First-principles data

crystal & symmetry & method & calculated band gap [eV] \\
\hline
PaO2F & R-3m & DD-r2SCANH with spin-orbit coupling & 4.77 \\
CsBiTa2O7 & Pmm2 & DFT (r2SCAN) & 3.37 \\
thallium chromium telluride TlCrTe2 & P-3m1, no. 164 & hybrid DFT (HSE06) & 0.00 \\
Li5PO & Pnma & hybrid DFT (HSE06) & 2.61 \\